Si-XII | WC | energy relative to the diamond cubic phase: 121.8 meV atom⁻¹
NiTa2O6 (space group P-1) | PBEsol0 | computed band gap: 4.77 eV
Ni₅Al₃ (space group Cmmm), (001)-plane biaxial strain: -2% | LDA | V/N: 10.6 Å³/atom
HfGeO₄ (space group R3̄m) | AM05 | computed direct band gap: 2.021 eV
Ca₂SbTaO₆ (space group I4/m), at 6 gigapascals | PBE | a-axis lattice constant: 5.680 angstrom | c-axis length: 8.296 angstrom | ρ: 5.942 g cm⁻³ | nearest-neighbor distance averaged over all atoms: 2.097 angstrom | shortest bond length from Ta to its first coordination sphere: 1.968 angstrom | longest center-to-vertex distance in the Ta coordination polyhedron: 1.989 angstrom
Zn₅Se₂Te₃ (space group R3m), (0001)-plane biaxial strain: -3.6% | r²SCAN+D3(BJ) | computed direct band gap: 1.009 eV
HfSi₅C₆ (space group P3m1) | GFN1-xTB (tight binding) | G_VRH: 43.41 GPa | Young's modulus (Voigt–Reuss–Hill average): 120.3 GPa | elastic modulus C11: 342.6 GPa | elastic modulus C12: 108.7 GPa | elastic modulus C13: 80.61 GPa
BaB₂ZrO₆ (space group R3̄), (0001)-plane biaxial strain: -2% | PBEsol | a-axis lattice constant: 5.068 angstrom | c-axis length: 17.46 angstrom | ρ: 4.439 g cm⁻³ | nearest-neighbor distance averaged over all atoms: 1.578 angstrom | shortest bond length from Zr to its first coordination sphere: 2.074 angstrom | longest center-to-vertex distance in the Zr coordination polyhedron: 2.074 angstrom
CdPbO₂ (space group P4mm) | rev-vdW-DF2 (remark: doubtful) | harmonic average of the effective mass of holes over crystal directions: 0.670 m₀
Ag₂FeMn₃O₈ (space group Pmc2₁) | r2SCAN | magnetic moment: 1.07 Bohr magnetons per atom
GeSi₂O₆ (space group C2), applied [010]–[100] shear of +4.5% | HSE06@PBE | computed band gap: 6.66 eV
HfNbVIrO₈ (space group Pmmm) | PBE (remark: doubtful: it includes the strain energy of another functional's geometry) | heat of formation: -2.28 eV atom⁻¹
CdZnSeTe (space group P3m1), +2.4% uniaxial strain parallel to [112̄0] | Stillinger-Weber (force field) (remark: without LO-TO splitting) | maximum zone-center phonon frequency (no LO-TO splitting): 299 1/cm
Zn3SSeTe (space group P3m1) | SevenNet-0 (machine-learned potential) | bulk modulus: 56 GPa
tetragonal PbTiO3 (space group P4mm), +1.5% biaxial strain in the (100) plane, other dimensions held | WC | lowest Γ-point phonon frequency excluding acoustic modes (imaginary reported as negative): 65.81 1/cm
Cs₃KRb₂Cl₃Br₃ (space group Cmm2), (010)-plane biaxial strain: +3.6%, cell clamped out of plane | PBE (remark: doubtful) | harmonic average of the effective mass of holes over crystal directions: 1.810 m₀
ZnSnO3 (space group R32) | rigid-ion Morse (force field) | V/N: 11.1 Å³/atom
Ru2CoNi (space group P3m1), on the lattice of Ru2IrNi | PBEsol | magnetic moment: 0.54 Bohr magnetons per atom
LaZn₃Si₂ (space group P6/mmm) | SevenNet-l3i5 (machine-learned potential) | heat of formation: -0.22 eV atom⁻¹
HfTaC₂ (space group R3̄m) | vdW-DF-cx | V/N: 11.6 Å³/atom
HfSi2N4 (space group I-42d), on the lattice of GeSi2N4 | PBE | nearest-neighbor distance averaged over all atoms: 1.768 angstrom | average nearest-neighbor distance at the 4-coordinate Hf site: 2.014 angstrom
Cs5RbBr6 (space group P2/m) | WC | heat of formation: -2.11 eV atom⁻¹
K₂ScBO₄ (space group F4̄3m) | PBEsol | V/N: 15.0 Å³/atom
TaNbO5 (space group I4mm) | PET-MAD-S 1.6+D3(BJ) (machine-learned potential) | V/N: 18.7 Å³/atom
LiNiP (space group Pnma) | LDA | heat of formation: -0.73 eV atom⁻¹
SnPtS₂Se₂, nanosheet, biaxial in-plane strain ε = +2.4% | HSE06 | computed direct band gap: 1.928 eV
WN (space group P6₃mc) | PBE | lowest Γ-point phonon frequency excluding acoustic modes (imaginary reported as negative): 82.15 1/cm
Pb₄S₃Se (space group Cmmm), (001)-plane biaxial strain: -3% | PBE | E_strain: 16.26 meV atom⁻¹ | avg. in-plane stress (+ = tension): -3.247 GPa
NbWTe4, sheet, +3% biaxial strain in its plane | PET-OMat-S (machine-learned potential) (remark: without LO-TO splitting) | maximum zone-center phonon frequency (no LO-TO splitting): 245 1/cm
AuAgHg2 (space group Pmm2), -2.25% biaxial strain in the (001) plane | PET-OMAD-S (machine-learned potential) | E_strain: 3.861 meV atom⁻¹ | avg. in-plane stress (+ = tension): -1.487 GPa
chalcopyrite CdGeP₂, +1.5% uniaxial strain parallel to [100] | PBEsol | computed direct band gap: 0.756 eV; vs experiment: CdGeP2 (chalcopyrite, I-42d): band gap = 1.72 eV (300 K, direct, undoped)
HfO2 (space group Pca21), -0.8% uniaxial strain along [010] | PBEsol | longest center-to-vertex distance in the Hf coordination polyhedron: 2.212 angstrom | mean transverse strain ε_trans: 0.232 %